Formula; Symmetry; System; experimental value; Method; Calculated energy band gap [eV]
germanium tetrafluoride; No. 217; -; -; r2SCAN+rVV10; 5.98
PtIrWV; No. 47; fixed VWIrNi cell; -; DFT-PBEsol; 0.00
IrNaK2H6; No. 225; (110) in-plane biaxial strain of +1.6%, no out-of-plane cell relaxation; -; TPSS; 2.68
LaCuAl3; Fmm2; -; -; DFT-HSE06; 0.00
ZrMgSi; P-6m2; -; -; DFT (LDA); 0.00
RhHgF6; No. 148; -; -; DFT-HSE06; 2.15
zinc-blende boron nitride; -; -0.5% [111] uniaxial strain; unstrained BN (cubic, F-43m): band gap 6.0 eV; DFT-HSE06; 5.91
InAl4As4Bi; R3m; -; -; LAK; 0.59
ZnBaGe; No. 187; -; -; OFR2; 0.00
AlGa3N2Sb2; No. 35; -; -; DFT-HSE06; 0.00
Cd3SeSTe; No. 20; -; -; DFT (LDA); 0.25
Ti6O; No. 162; +3.6% uniaxial deformation along [0001], cell otherwise fixed; -; DFT-HSE06; 0.00